Calculated properties

Co3Pd2Ni [Imma, No. 74] by PBEsol+DMFT -> calculated energy band gap 0.00 eV
SnGe5Se5Te [P2/m, No. 10], at 1 GPa by TPSS -> calculated energy band gap 0.00 eV
Al3Te2Se2 [C2/m, No. 12], under biaxial strain of +1.5% in the (100) plane, other dimensions fixed by HSE06 hybrid DFT -> calculated energy band gap 0.00 eV
CuInBr4 [C2/m], -1.2% biaxial strain in the (100) plane by DFT-LDA -> calculated energy band gap 0.33 eV
C3H5N9 [P-1], at 1.5 GPa by PBE0 -> calculated energy band gap 5.25 eV
Ti3Ga [I4/mmm, No. 139] by DFT (PBEsol) -> calculated energy band gap 0.00 eV
PbAgAsS4 [I-4, No. 82] by HSE06 hybrid DFT -> calculated energy band gap 2.41 eV
POI3 [Pmn21], +1% uniaxial strain along [001] by rev-vdW-DF2 -> calculated energy band gap 1.69 eV
L10 VRh, under uniaxial strain of +2% in the [100] direction, other dimensions fixed by HISS -> calculated energy band gap 0.00 eV
Pt5Cu [P-62m, No. 189] by DFT-LDA -> calculated energy band gap 0.00 eV
Zr3Rh2Ga4 [P-6, No. 174], at 8 GPa by HSE06 hybrid DFT -> calculated energy band gap 0.00 eV
TiWS3Se [P3m1], on the lattice of NbWS3Se by HSE06+D3(BJ) -> calculated energy band gap 0.00 eV
La2Al2Pb3Ge [P3m1], -1.6% uniaxial strain along [11-20] by HSE06 hybrid DFT -> calculated energy band gap 0.00 eV
CdAl2O4 [Imma, No. 74] by HSE06 hybrid DFT -> calculated energy band gap 3.88 eV
CaCuO2 [Cmmm, No. 65], -1.5% (010) biaxial strain by DFT (PBEsol) -> calculated energy band gap 0.00 eV [measured: unstrained CaCuO2 (P4/mmm): band gap 1.5 eV]
Lu6TeO12 [R-3] by HSE06 hybrid DFT -> calculated energy band gap 4.46 eV
InSbF6 [C2/m, No. 12], uniaxial strain ∥ [100]: -1.5% by HSE06 hybrid DFT -> calculated energy band gap 4.13 eV
Na6AsPS8 [Pm, No. 6], uniaxial strain ∥ [001]: -2% by SG4 -> calculated energy band gap 2.26 eV
Sc2As2Se3Te3 [Pm, No. 6], at 4 GPa by HSE06 hybrid DFT -> calculated energy band gap 0.43 eV
In3Se [Imm2, No. 44] by DFT (PBEsol) (remark: doubtful: it relaxed to a cell whose proportions differ from the given one's by over 8%) -> calculated energy band gap 0.00 eV
In2Ga4AlSb7 [R3m, No. 160] by HSE06 hybrid DFT -> calculated energy band gap 0.48 eV
YSc3In2N6 [Amm2, No. 38], under biaxial strain of -3.6% in the (001) plane, other dimensions fixed by DFT (PBEsol) -> calculated energy band gap 0.56 eV
Ta3Pb [I-42m, No. 121], -3% (110) biaxial strain by HSE06 hybrid DFT -> calculated energy band gap 0.00 eV [measured: unstrained Ta3Pb (Pm-3n): band gap 0 eV (a metal, no gap)]
FeRhPt [I4mm, No. 107] by MS-B86bl (remark: not the ground state) -> calculated energy band gap 0.00 eV